{"compound": "cubic MgHfPb2O6", "space_group": "No. 216", "method": "r2SCAN", "onset of strong absorption (10 per μm) [eV]": 3.591, "reflectance at 589 nm [%]": 17.02, "refractive index at 589 nm": 2.405, "extinction coefficient at 589 nm": 0.000, "refractive index at 193 nm": 1.887, "extinction coefficient at 193 nm": 1.375}
{"compound": "triclinic K4In4As3P", "space_group": "No. 1", "method": "HSE06", "calculated band gap [eV]": 0.90}
{"compound": "Eu2H3Cl", "space_group": "P-3m1", "system": "+1.6% biaxial strain in the (0001) plane", "method": "r2SCAN", "largest spin moment on one atom [μB]": 6.765, "energy relative to the unstrained cell [meV/atom]": 2.685, "mean in-plane stress, positive in tension [GPa]": 1.668}
{"compound": "NbF5", "space_group": "P4/n", "method": "optB88-vdW", "mean electron effective mass [electron masses]": 2.98}
{"compound": "monoclinic Al3RhCo4Ir4", "space_group": "No. 10", "method": "r2SCAN", "mean distance from the Al site to its 12 nearest neighbours [Å]": 2.685}
{"compound": "orthorhombic RuCu4Ni", "space_group": "No. 38", "method": "PBEsol", "density [g/cm³]": 9.851, "mean distance to the nearest neighbour [Å]": 2.491, "lattice constant a [Å]": 4.211, "lattice constant b [Å]": 2.503, "lattice constant c [Å]": 13.24, "mean distance from the Cu site to its 12 nearest neighbours [Å]": 2.545}
{"compound": "orthorhombic Hf2ZrNi4Si4", "space_group": "No. 71", "method": "HSE06", "calculated band gap [eV]": 0.00}
{"compound": "monoclinic CoPdFe6Pt2Ni6", "space_group": "No. 8", "method": "HISS", "density of states within about 0.4 eV of the Fermi level [states/eV per atom]": 0.259, "spin polarisation near the Fermi level [%]": -24.35, "largest spin moment on one atom [μB]": 3.400}
{"compound": "monoclinic InGaAl8As4P6", "space_group": "No. 6", "method": "WC", "hole mass (harmonic mean over directions) [m_e]": 0.284}
{"compound": "CIF3", "space_group": "Cmc21", "method": "RS-DDH", "calculated smallest direct gap [eV]": 6.750}
{"compound": "orthorhombic SnO", "space_group": "No. 31", "method": "r2SCAN", "remark": "doubtful: the differences between the cells may be largely numerical noise or rounding", "mean electron effective mass [electron masses]": 0.35}
{"compound": "Mn3FeB3C", "space_group": "Pm", "system": "+2.4% biaxial strain in the (001) plane", "method": "HSE06", "remark": "doubtful: it relaxed to a cell whose proportions differ from the given one's by over 8%", "calculated band gap [eV]": 0.00}
{"compound": "monoclinic Ba2Ge2AsP3", "space_group": "No. 5", "system": "-0.8% uniaxial strain along [001]", "method": "PBEsol", "calculated band gap [eV]": 0.24}
{"compound": "orthorhombic NbV2Si", "space_group": "No. 40", "method": "r2SCAN+D3(BJ)", "formation energy [eV per atom]": -0.45}
{"compound": "rhombohedral HgInPSe", "space_group": "No. 160", "method": "RPA@r2SCAN", "formation energy [eV per atom]": -0.28}
{"compound": "Pb4Cd2O4BrCl3", "space_group": "P1", "system": "-0.75% biaxial strain in the (010) plane", "method": "LDA", "calculated band gap [eV]": 2.16}